First-principles data

Within WC, Sc2Si (P4/nmm) is found to have an electronic density of states near the Fermi level (within about 0.2 eV) of 0.877 states/eV per atom.
Within r2SCAN, Cu2Al2SeS3 (C2) (uniaxial strain ∥ [010]: +2%) (remark: without LO-TO splitting) is found to have a highest optical phonon frequency at Γ of 432 cm^-1.
Within LDA, ScNbMn2 (P4/mmm) is found to have an electronic density of states near the Fermi level (within about 0.2 eV) of 1.295 states/eV per atom, an avg. Fermi velocity vF of 2.085 10⁵ m/s, a spin polarization ratio near the Fermi energy of -54.69 % and a largest on-site spin moment of 1.293 μB.
K3SbTe3 (R3m) was studied in LDA, where its heat of formation equals -0.73 eV atom⁻¹.